Calculated properties

At the mBEEF level, a Sn2Mg2Ca2Ba(10-11) slab in #166 (d_slab = 13.0 Å) shows an E_vac − EF of 3.59 eV. At the PBEsol level, a TlSe-type GaInTe2(100) slab (d_slab = 16.5 Å) shows an E_vac − EF of 4.64 eV. According to r2SCAN, the (001) surface of Ag3Sn4 in C2/m (16.6 Å film) has an E_vac − EF of 4.24 eV. According to HISS, the (111) surface of YbIn3 in Pm-3m (10.5 Å film) has an E_vac − EF of 3.91 eV. According to r2SCAN, the (001) surface of La3GeS2 in Immm (6.3 Å film) has an E_vac − EF of 2.12 eV. At the HSE06 level, a CuAg6Au5(001) slab in #71 (d_slab = 18.1 Å) shows an E_vac − EF of 4.50 eV. At the optB88-vdW level, a Mo2W3Nb3(100) slab in #71 (d_slab = 9.0 Å) shows an E_vac − EF of 4.23 eV. At the HSE06 level, an Al3Cu7Ag2(010) slab in #44 (d_slab = 11.1 Å) shows an E_vac − EF of 4.37 eV. At the PBEsol level, the (10-10) surface of Ca3Mg3In2 in P-62m (6.9 Å film) shows an E_vac − EF of 3.09 eV. At the PBEsol level, the (11-20) surface of CrWCN in P3m1 (5.6 Å film) shows an E_vac − EF of 4.70 eV. At the rev-vdW-DF2 level, the (001) surface of V4Rh in C2/m (15.7 Å film) shows an E_vac − EF of 4.05 eV. According to LDA, an orthorhombic NiGe(010) slab (d_slab = 5.1 Å) has an E_vac − EF of 4.75 eV. According to r2SCAN, an AgAu2(100) slab in #63 (d_slab = 10.2 Å) has an E_vac − EF of 4.68 eV. According to r²SCAN+rVV10, an Al2Ni2Ru3Ti3(010) slab in #38 (d_slab = 8.3 Å) has an E_vac − EF of 4.68 eV. At the rev-vdW-DF2 level, a BiAlS2(11-20) slab in #166 (d_slab = 5.2 Å) shows an E_vac − EF of 4.93 eV. At the r2SCAN level, the (001) surface of AuAgSn2 in P21/m (21.1 Å film) shows an E_vac − EF of 4.21 eV.